DFT results

Calculations on PbSn in Pmma, #51 with WC yield a density of states within about 0.2 eV of the Fermi level of 0.186 states/eV per atom and a mean Fermi velocity of 6.398 10⁵ m/s.
Calculations on a nanosheet of Sn$_{2}$W$_{2}$S$_{4}$Te$_{3}$Se with DFT (PBEsol) yield a density of states within about 0.2 eV of the Fermi level of 0.356 states/eV per atom.
Calculations on tetragonal Ba-122 with r2SCAN meta-GGA (remark: doubtful) yield a density of states within about 0.2 eV of the Fermi level of 0.610 states/eV per atom.
With rSCAN, we obtain for a nanosheet of ordered MoSe$_{0.5}$Te$_{1.5}$ (+0.75% biaxial strain in its plane) a density of states within about 0.2 eV of the Fermi level of 0.279 states/eV per atom.